## TiFe3 (Pm-3m)
DFT (PBEsol) results
DOS within ~0.2 eV of EF: 1.376 states/eV per atom
Fermi velocity averaged over the Fermi surface: 2.415 10⁵ m/s
DOS spin polarization near EF: -40.19 %
maximum spin magnetic moment on a single atom: 1.370 Bohr magnetons

## ScWMo4 (C2/m, monoclinic), uniaxial strain ε = -2% along [001]
DFT (PBEsol) results
DOS within ~0.2 eV of EF: 0.620 states/eV per atom
total energy per atom referenced to zero strain: 6.925 meV/atom
σ_uniaxial (tensile > 0): -6.915 GPa

## Ni5AlAs (P4/mmm, tetragonal)
r2SCAN meta-GGA results
DOS within ~0.2 eV of EF: 0.185 states/eV per atom

## Ta3VN5 (Cm, monoclinic)
r2SCAN meta-GGA results
DOS within ~0.2 eV of EF: 0.263 states/eV per atom

## Pt2Cu2Mn (R-3m)
WC results
remark: not the ground state
DOS within ~0.2 eV of EF: 0.704 states/eV per atom
DOS spin polarization near EF: -32.64 %
maximum spin magnetic moment on a single atom: 3.534 Bohr magnetons

## TiNb4 (C2/m)
r2SCAN+rVV10 results
DOS within ~0.2 eV of EF: 1.338 states/eV per atom

## In3AsSb2 (Cm, monoclinic)
HSE06 hybrid DFT results
DOS within ~0.2 eV of EF: 0.341 states/eV per atom

## Mn3Fe2Co2 (R3m, rhombohedral), -0.5% biaxial strain parallel to (0001)
r2SCAN+rVV10 results
DOS within ~0.2 eV of EF: 1.402 states/eV per atom

## HfSc2Zn3 (P4/mmm, tetragonal)
HSE06 hybrid DFT results
DOS within ~0.2 eV of EF: 0.523 states/eV per atom

## W2C (P-31m), +1.6% uniaxial strain along [0001], other dimensions held
r2SCAN meta-GGA results
DOS within ~0.2 eV of EF: 0.569 states/eV per atom
total energy per atom referenced to zero strain: 5.116 meV/atom
σ_uniaxial (tensile > 0): 8.250 GPa

## NiO2F (C2221)
DFT (PBEsol) results
DOS within ~0.2 eV of EF: 0.560 states/eV per atom
modulus of rigidity (Hill average): 45.06 GPa
modulus of elasticity (Hill average): 117.5 GPa
Poisson's ratio (Voigt–Reuss–Hill average): 0.304
longitudinal wave speed cL in a polycrystal: 5.735 km s⁻¹
polycrystalline transverse sound velocity: 3.043 km s⁻¹

## LaAuZnAs2 (P3m1, trigonal)
DFT (PBEsol) results
DOS within ~0.2 eV of EF: 0.065 states/eV per atom